First-principles data

| crystal | symmetry | theory | result |
|---|---|---|---|
| AgCrSnSe$_3$ | #63 | r²SCAN | effective electron mass in the a direction 1.6 m_e; m$_e$* along c 1.8 m_e; m$_e$* along b 3.3 m_e |
| Be$_2$Te$_7$Cl$_6$ | #58 | r2SCAN+rVV10 | effective electron mass in the a direction 0.60 m_e; m$_e$* along c 5.5 m_e; m$_e$* along b 18 m_e |
| EuHP$_4$O$_{12}$ | #2 | r²SCAN | effective mass of electrons at an angle of 12° to [011] 40 m_e |
| BiRuTe | #14 | r²SCAN | m$_e$* along b 0.33 m_e; effective mass of electrons at an angle of 4° to [10$\bar{1}$] 0.43 m_e; effective mass of electrons at an angle of 3° to [101] 1.6 m_e |
| Li4ZrIrO6 | C2 | r²SCAN | effective mass of electrons at an angle of 4° to [101] 5.7 m_e; m$_e$* along b 7.0 m_e; effective mass of electrons at an angle of 4° to [10$\bar{1}$] 22 m_e |
| K$_3$V$_2$Cl$_7$ | #139 | r2SCAN+U+rVV10 | in-plane (ab) electron effective mass 0.95 m_e |
| BaLaMnTe$_4$ | #11 | r2SCAN+rVV10 | m$_e$* along b 0.054 m_e; electron m* at 5° relative to the c axis 12 m_e; electron eff. mass (5° off the (100) normal) 37 m_e |
| potassium dioxodithiomolybdate | #15 | r2SCAN+rVV10 | m$_e$* along c 0.74 m_e; m$_e$* along b 1.3 m_e |